Within HSE06, substitutional carbon (C_O) near the interface in an amorphous SiO2-on-InGaZnO4 stack, both layers amorphous (in the amorphous InGaZnO4, 4.0 Å away from interface 1) (remark: one site in one model; a metastable level; the glass itself may hold the carrier; includes a wider rearrangement of the stack; an unsure charge correction; this method missed its lab check) is found to have a (+5/+4) charge transition level above the a-InGaZnO4 VBM of 0.47 eV. C on O's site with added H near the interface of amorphous Al2O3 on amorphous InGaZnO4 (1.2 Å into the amorphous InGaZnO4 from interface 1) was studied in HISS (remark: one site in one model; one charge is only metastable; the glass itself may hold the carrier; the passivant doesn't stay bonded at the defect; includes a wider rearrangement of the stack; the same calculation in HSE06 missed its lab check), where its (+3/+2) charge transition level above the a-InGaZnO4 VBM equals 4.00 eV.